Q: What does harmonic transition-state theory on rev-vdW-DF2 give for the reaction Ru(EtCp)(dmpd)* → Ru(CH3C(CH)CHC(CH2)CH3)(EtCp)* + H* on Ru(0001) precovered with 0.6 (EtCp) per nm² (1.59 nm² cell, dmpd: 2,4-dimethylpentadienyl) (remark: this method missed its lab check on clean surfaces' barriers; any barrier to entering the layer is left out; may be too fast, as any rise to the separated fragments isn't counted)?
A: The log10 of the unblocked reaction probability per gas-surface encounter at 300 °C (no blocking by the layer) is 0.0.

Task: estimate the harmonic transition-state theory on RPBE//rev-vdW-DF2 result for the reaction Mo((CH3)3CN)2(N(CH3)2)2* → Mo(CH3C(CH2)(CH3)N)((CH3)3CN)(N(CH3)2)2* + H* on Mo(110) precovered with 4.6 O per nm² (lateral cell area: 1.75 nm²) (remark: may be too fast, as any rise to the separated fragments isn't counted).
Answer: log10 of the unblocked reaction probability per gas-surface encounter at 300 °C (no blocking by the layer) -26.4